Simulation summary

- Mg2Na3O6Sb (C2/m): r²SCAN shifted to the HSE06 gap static index of refraction (electronic only) 1.71, high-frequency dielectric constant ε∞ 2.92, refractive index at a wavelength of 589 nm 1.73, Δn(λ → ∞) 0.038, birefringence at 589 nm 0.040, Vd 46
- Cl5Cs2FSi (I4mm): r²SCAN+rVV10 formation energy from the elements -2.1 eV atom⁻¹
- AgAl3Au4Ca2 (P-4m2): DFT (r2SCAN) resistivity × MFP, worst axis 23.6 ×10⁻¹⁶ Ω m²
- IrK3O6Sr2 (C2/m): DFT (r2SCAN) K 3p PDOS per atom integrated over occupied states 5.9, normalized first moment of the occupied K 3p projected density of states about the VBM -14.10 eV, Ir 5d PDOS per atom integrated over occupied states 6.4, normalized first moment of the occupied Ir 5d projected density of states about the VBM -4.23 eV, O 2p PDOS per atom integrated over occupied states 5.1, normalized first moment of the occupied O 2p projected density of states about the VBM -2.99 eV
- CuO6Pt3 (Cmmm): r²SCAN+U width of the energy range where the principal components of Re ε differ in sign 0.41 eV, average interband contribution to Im(ε) in the 800–2500 nm range 1.3
- Al5RuZr (P4/mmm): DFT (r2SCAN) average interband contribution to Im(ε) in the 800–2500 nm range 17
- Bi2CuO7V (P-1): r²SCAN shifted to the HSE06 gap static index of refraction (electronic only) 2.83, high-frequency dielectric constant ε∞ 8.01, refractive index at a wavelength of 589 nm 2.21, Δn(λ → ∞) 0.959, birefringence at 589 nm 0.527, direct absorption edge (α = 1 μm⁻¹) 1.08 eV
- FePt9Zn2 (P4/mmm): DFT (r2SCAN) volume dependence of the magnetic moment, ∂ln m/∂ln V 0.65, hydrostatic bulk modulus 240 GPa
- Y3Rh2Cu (P4/mmm): DFT (r2SCAN) imaginary part of the interband dielectric function at 3 eV 8.5, imaginary part of the interband dielectric function at 5 eV 10
- HfIr2 (I4_1/amd): DFT (r2SCAN) imaginary part of the interband dielectric function at 0.5 eV 65, imaginary part of the interband dielectric function at 0.75 eV 29, imaginary part of the interband dielectric function at 1 eV 26, imaginary part of the interband dielectric function at 1.25 eV 23, imaginary part of the interband dielectric function at 1.5 eV 18, imaginary part of the interband dielectric function at 2 eV 27
- ZrAgB (P-3m1): DFT (r2SCAN) NN B–B separation 1.84 angstrom, nearest-neighbour bond length d(Zr–B) 2.50 angstrom, NN Ag–Ag separation 2.87 angstrom
- AgLaSeTe (P2_1/c): r²SCAN+rVV10 Ag 4d PDOS per atom integrated over occupied states 9.8, normalized first moment of the occupied Ag 4d projected density of states about the VBM -4.38 eV, La 5d PDOS per atom integrated over occupied states 1.8, La 4f PDOS per atom integrated over occupied states 0.2, normalized first moment of the occupied La 4f projected density of states about the VBM -1.66 eV, Te 5s PDOS per atom integrated over occupied states 1.7
- Ba3In2Sn9 (Immm): DFT (r2SCAN) formation energy from the elements -0.4 eV atom⁻¹
- Br4KRb2Tl (P2/m): r²SCAN+rVV10 ⟨V_Bader⟩(Rb) 29.2 Å³, ⟨V_Bader⟩(K) 22.4 Å³, ⟨V_Bader⟩(Tl) 33.8 Å³, ⟨V_Bader⟩(Br) 46.3 Å³
- Ca2Na3S6Ta (C2/m): DFT (r2SCAN) CBM effective mass 1.10 m_0
- La2P4PdRh3 (P-4m2): DFT (r2SCAN) ⟨V_Bader⟩(La) 19.7 Å³, ⟨V_Bader⟩(Rh) 16.9 Å³, ⟨V_Bader⟩(Pd) 17.1 Å³, ⟨V_Bader⟩(P) 16.3 Å³